DFT results

PbLu2Se4(1 0 1) in Pnma, #62 | r²SCAN+rVV10 | surface energy γ: 0.8 J m⁻²
dolomite-type MgSn(BO3)2(10-14) | DFT (r2SCAN) | surface energy γ: 1.1 J m⁻²
Zr3Sn2N2(0001) in R-3m, #166 | DFT (r2SCAN) | surface energy γ: 0.6 J m⁻²
Fe4CoAl(1 0 1) in P4/mmm, #123 | DFT (r2SCAN) | surface energy γ: 2.3 J m⁻²
Cs15NaPd8I16Cl32(1 1 0) in C2, #5 | DFT (r2SCAN) | surface energy γ: 0.1 J m⁻²
Ga5As3S3(1 1 0) in Pna21, #33 | r²SCAN+rVV10 (remark: perhaps lowered by a distortion) | surface energy γ: 0.6 J m⁻²
YbCoGe2 in Cmcm, (001) surface, no spin | DFT (r2SCAN) | surface energy γ: 1.2 J m⁻²
Cu3PSe4(1 0 1) in I-42m, #121 | r²SCAN+rVV10 | surface energy γ: 0.5 J m⁻²
Zr4NbGe3(0 0 1) in I4/mcm, #140 | DFT (r2SCAN) | surface energy γ: 1.8 J m⁻²
TiV2ZnC2 in R-3m, (0001) surface | DFT (r2SCAN) | surface energy γ: 1.8 J m⁻²
Ba3Ca3CuSb2 in P-62m, (10-10) surface | DFT (r2SCAN) | surface energy γ: 0.5 J m⁻²
Zr2Be17(01-12) in R-3m, #166 | r²SCAN+rVV10 | surface energy γ: 3.0 J m⁻²
Pt2BP7F24 in Pm, (001) surface | r²SCAN+rVV10 | surface energy γ: 0.1 J m⁻²
Sc2TaS6(10-17) in R-3, #148 | vdW-DF-cx | surface energy γ: 0.3 J m⁻²
MoTc2B(0 2 1) in Cmcm, #63 | DFT (r2SCAN) | surface energy γ: 3.4 J m⁻²
Be3Se2S(1 3 2) in Imm2, #44 | r²SCAN+rVV10 | surface energy γ: 0.8 J m⁻²